La2Rh3IrGe4 (space group P-4m2) | r2SCAN | field gradient Vzz (La) 2.55 ×10²¹ V/m² | field gradient's asymmetry (La) 0.48 | quadrupole coupling size (La) 12.7 MHz | highest NQR line (La) 2.66 MHz
tetragonal BaMgIrAl2 intermetallic (space group P4/mmm, no. 123) | r2SCAN | plasma frequency 2.62 eV | rms Fermi velocity 4.37 ×10⁵ m/s | resistivity times mean free path 33.2 ×10⁻¹⁶ Ω m² | lowest plasma frequency 2.47 eV | highest plasma frequency 2.70 eV | resistivity times mean free path along best axis 31.2 ×10⁻¹⁶ Ω m²
rhombohedral Dy2Zn17 intermetallic (space group R-3m, no. 166) | r2SCAN | mean Bader basin volume (Dy) 17.5 Å³ | mean Bader basin volume (Zn) 15.1 Å³
orthorhombic RhPd5Al6 intermetallic (space group Cmmm, no. 65) | r2SCAN | width of hyperbolic range 0.00 eV | mean interband ε2 from 800 to 2500 nm 12
PbFeGe3O7(OH)2·H2O (space group P21/m) | r²SCAN+U | bulk over shear modulus 2.22 | longitudinal sound speed 5.56 km/s | transverse sound speed 2.95 km/s | mean sound speed 3.30 km/s | Debye temperature 447 K | minimum lattice thermal conductivity 1.3 W/(m K)
orthorhombic Sr3Ga2GeSi (space group Imm2, no. 44) | r2SCAN | states at the Fermi level 0.27 per eV per atom
Pd3GaSn2 (space group Cmcm) | r2SCAN | interband ε2 (0.5 eV) 60 | interband ε2 (0.75 eV) 52 | interband ε2 (1 eV) 30 | interband ε2 (1.25 eV) 21 | interband ε2 (1.5 eV) 22 | interband ε2 (2 eV) 12
orthorhombic V2Pd5Pt intermetallic (space group Pbam, no. 55) | r2SCAN | largest spin moment within a sphere 1.79 μB | best other order less best altermagnet -44 meV per magnetic atom